{"formula": "GeSi12C3", "sg": "Cm", "xc": "DFT (PBEsol)", "D(E) averaged from about 0.4 eV below to about 0.4 eV above E_F [states/eV per atom]": 0.151}
{"formula": "MoPd8 (100) surface", "sg": "I4/mmm", "case": "film 8.2 angstroms in thickness", "xc": "DFT (PBEsol)", "work function φ [eV]": 5.0}
{"formula": "Y2Sc2CSb2", "sg": "I4/mmm", "case": "Ge substituting for Sb, 1 in 10", "xc": "r2SCAN meta-GGA", "D(E) averaged from about 0.4 eV below to about 0.4 eV above E_F [states/eV per atom]": 0.690}
{"formula": "Y2MnPt3Si4", "sg": "P-4m2", "case": "Si_Pt^{×} (4-fold site), cell size N_atoms = 30", "xc": "r2SCAN meta-GGA", "average displacement of first-nearest-neighbor atoms away from the defect site [Å]": 0.092, "largest atomic shift in the host crystal [Å]": 0.150}